According to rVV10, gray elemental selenium (-2.25% equibiaxial strain in (10-10)) has a lowest Γ-point phonon frequency excluding acoustic modes (imaginary reported as negative) of 117.0 cm⁻¹.

At the DFT-PBEsol level, TiV3Ru4 (P4/mmm) shows a lowest Γ-point phonon frequency excluding acoustic modes (imaginary reported as negative) of 109.6 cm⁻¹.

According to PET-MAD-S 1.6 (machine-learned potential), K2NaLiTe2 (P-4m2) has a lowest Γ-point phonon frequency excluding acoustic modes (imaginary reported as negative) of 59.27 cm⁻¹.

At the PET-OMat-S (machine-learned potential) level, AgAl4Si (R-3m) shows a lowest Γ-point phonon frequency excluding acoustic modes (imaginary reported as negative) of 62.43 cm⁻¹.

According to DFT (r2SCAN), LiAlS2 (R-3m) has a lowest Γ-point phonon frequency excluding acoustic modes (imaginary reported as negative) of -155.0 cm⁻¹, an average high-frequency dielectric constant of 4.540, an orientationally averaged refractive index in the long-wavelength limit of 2.131 and a birefringence n∥ − n⊥ relative to the optic axis of -0.275.

According to DFT-PBEsol, CuGePSe (R3m) (remark: metallic, and in good metals electrons carry most of the heat; the lattice part leaves out scattering by electrons, so may be too high) has a lowest Γ-point phonon frequency excluding acoustic modes (imaginary reported as negative) of 59.31 cm⁻¹, an average lattice thermal conductivity at room temperature of 14.90 W m-1 K-1, a κ_lat ⊥ c at room temperature of 15.76 W m-1 K-1 and an average lattice thermal conductivity of the isotopically pure crystal at room temperature of 15.44 W m-1 K-1.

According to DFT-PBEsol, MoPt2 (Immm) ((100) in-plane biaxial strain of +1.6%, no out-of-plane cell relaxation) has a lowest Γ-point phonon frequency excluding acoustic modes (imaginary reported as negative) of 102.2 cm⁻¹.

According to PET-OMAD-S (machine-learned potential), TiNH (F-43m) has a lowest Γ-point phonon frequency excluding acoustic modes (imaginary reported as negative) of 382.0 cm⁻¹.

According to SevenNet-0 (machine-learned potential), Ta2NbB6 (P6/mmm) has a lowest Γ-point phonon frequency excluding acoustic modes (imaginary reported as negative) of 76.34 cm⁻¹.

At the r2SCAN+D3(BJ) level, AgHSe (Aem2) shows a lowest Γ-point phonon frequency excluding acoustic modes (imaginary reported as negative) of 47.87 cm⁻¹.

At the DFT (r2SCAN) level, WCo5 (P-62m) (lattice parameters set to CuCo5 values) shows a lowest Γ-point phonon frequency excluding acoustic modes (imaginary reported as negative) of 154.7 cm⁻¹.

At the DFT (r2SCAN) level, MgCd3S2Se2 (R-3m) shows a lowest Γ-point phonon frequency excluding acoustic modes (imaginary reported as negative) of 47.90 cm⁻¹.

According to DFT-PBEsol, LaCu2BiO2Se2 (P4mm) has a lowest Γ-point phonon frequency excluding acoustic modes (imaginary reported as negative) of 52.51 cm⁻¹.

At the DFT (r2SCAN) level, In3Ga2As4Sb (R3m) (pressure: 3 GPa) shows a lowest Γ-point phonon frequency excluding acoustic modes (imaginary reported as negative) of 26.25 cm⁻¹.

At the DFT-PBEsol level, Cs3Ag2Cl2Br3 (I4/mmm) (uniaxially strained by +2% along [110]) shows a lowest Γ-point phonon frequency excluding acoustic modes (imaginary reported as negative) of 15.60 cm⁻¹, an average high-frequency dielectric constant of 3.220 and an orientationally averaged refractive index in the long-wavelength limit of 1.795.

According to PET-OMAD-S (machine-learned potential), Hg4Zn2S3Se3 (P3m1) (-1.5% equibiaxial strain in (0001)) has a lowest Γ-point phonon frequency excluding acoustic modes (imaginary reported as negative) of 16.82 cm⁻¹.

At the hybrid DFT (HSE06) level, RbTlCuAuI4 (C2) shows a lowest Γ-point phonon frequency excluding acoustic modes (imaginary reported as negative) of 18.97 cm⁻¹.

At the DFT (r2SCAN) level, BeCdGeS3O (P1) (+1% biaxial strain in the (010) plane) shows a lowest Γ-point phonon frequency excluding acoustic modes (imaginary reported as negative) of 82.97 cm⁻¹, an average high-frequency dielectric constant of 5.152 and an orientationally averaged refractive index in the long-wavelength limit of 2.270.

At the MACE-MPA-0 (machine-learned potential) level, V2SiO5 (I41/amd) shows a lowest Γ-point phonon frequency excluding acoustic modes (imaginary reported as negative) of 105.3 cm⁻¹.

At the DFT-PBEsol level, BaSnSSe (Pmm2) shows a lowest Γ-point phonon frequency excluding acoustic modes (imaginary reported as negative) of -64.46 cm⁻¹.

At the MACE-MPA-0 (machine-learned potential) level, Ca2ScNbO6 (Fm-3m) shows a lowest Γ-point phonon frequency excluding acoustic modes (imaginary reported as negative) of -230.9 cm⁻¹.

According to r2SCAN+D3(BJ), Hf2SnPtSe8 (P2/m) (uniaxially strained by +1.2% along [100]) has a lowest Γ-point phonon frequency excluding acoustic modes (imaginary reported as negative) of -53.65 cm⁻¹.

According to DFT (LDA), InAlP2 (I-42d) (-3% equibiaxial strain in (001)) has a lowest Γ-point phonon frequency excluding acoustic modes (imaginary reported as negative) of 76.72 cm⁻¹.

At the MACE-MPA-0 (machine-learned potential) level, InSbS2 (P4/mmm) shows a lowest Γ-point phonon frequency excluding acoustic modes (imaginary reported as negative) of -138.7 cm⁻¹.